DFT results

Q: What does rVV10 give for SiH3BrClF (Pnma) (remark: doubtful)?
A: The harmonic mean of the directional hole effective masses is 3.147 m_e.

Task: estimate the rVV10 result for C6H6S6 (P21/c).
Answer: harmonic mean of the directional hole effective masses 3.493 m_e

Task: estimate the r2SCAN meta-GGA result for Sr3GeO (Pnma) ((001) in-plane biaxial strain of +0.75%).
Answer: harmonic mean of the directional hole effective masses 0.203 m_e, strain energy 0.759 meV per atom and direction-averaged in-plane stress σip (positive for tension) 0.702 GPa

Task: estimate the r2SCAN meta-GGA result for Pb2HgSnS4 (R-3m).
Answer: harmonic mean of the directional hole effective masses 0.526 m_e

Task: estimate the r2SCAN meta-GGA result for wolframite InTaO4 (P2/c).
Answer: harmonic mean of the directional hole effective masses 2.002 m_e

Q: What does MGGAC give for urea (CH4N2O) (at 2 GPa)?
A: The harmonic mean of the directional hole effective masses is 5.224 m_e.

Q: What does r2SCAN meta-GGA give for Cs2NaLi2Br5 (P1) (+3% strain applied along the [100] axis)?
A: The harmonic mean of the directional hole effective masses is 1.896 m_e.

Task: estimate the GAM result for Sr2Cu2CdO2Se2 (I4/mmm).
Answer: harmonic mean of the directional hole effective masses 0.704 m_e